## La5Sn3 (P6_3/mcm), (10-10) in-plane biaxial strain of +3%, no out-of-plane cell relaxation
GGA-PBEsol results
density of states within about 0.4 eV of the Fermi level: 1.134 states/eV per atom
energy relative to the unstrained cell: 18.54 meV/atom
mean in-plane stress, positive in tension: 2.943 GPa

## Cu3O2Se (P-6m2), at 5 GPa
GGA-PBEsol results
remark: doubtful
density of states within about 0.4 eV of the Fermi level: 0.505 states/eV per atom

## Pb6Ge5Sn (P3m1)
GGA-PBEsol results
density of states within about 0.4 eV of the Fermi level: 0.509 states/eV per atom

## CdSTe4 (Pmn2_1)
GGA-PBEsol results
density of states within about 0.4 eV of the Fermi level: 0.546 states/eV per atom

## TiMo3Se8 (Imm2)
LDA results
density of states within about 0.4 eV of the Fermi level: 0.377 states/eV per atom

## RuCoNi2Si8 (P4mm), +1% biaxial strain in the (001) plane
GGA-PBE results
density of states within about 0.4 eV of the Fermi level: 0.305 states/eV per atom
energy relative to the unstrained cell: 1.436 meV/atom
mean in-plane stress, positive in tension: 1.529 GPa

## Sc3Co2Ge3 (Cmcm), (001) in-plane biaxial strain of +2%, no out-of-plane cell relaxation
GGA-PBEsol results
density of states within about 0.4 eV of the Fermi level: 0.696 states/eV per atom
energy relative to the unstrained cell: 10.97 meV/atom
mean in-plane stress, positive in tension: 5.354 GPa

## MoReS2Te2 (Pm)
LDA results
remark: doubtful: the average over energy may be far from the value at the Fermi level itself, and can even change the other way
density of states within about 0.4 eV of the Fermi level: 0.227 states/eV per atom

## Mo6Cr7 (R-3m)
LDA results
density of states within about 0.4 eV of the Fermi level: 1.168 states/eV per atom

## HfTiV2O8 (Cmm2), (010) in-plane biaxial strain of +2%, no out-of-plane cell relaxation
r²SCAN results
remark: doubtful
density of states within about 0.4 eV of the Fermi level: 0.332 states/eV per atom

## HfTaMoC3 (P-3m1), P-3m1-ordered, unlike-pair fraction 33%
PBEsol+SOC results
density of states within about 0.4 eV of the Fermi level: 0.346 states/eV per atom

## ZrMn6Al3As3 (P-6m2), +3% biaxial strain in the (0001) plane
GGA-PBE results
density of states within about 0.4 eV of the Fermi level: 0.532 states/eV per atom
spin polarisation near the Fermi level: -3.67 %
largest spin moment on one atom: 2.106 μB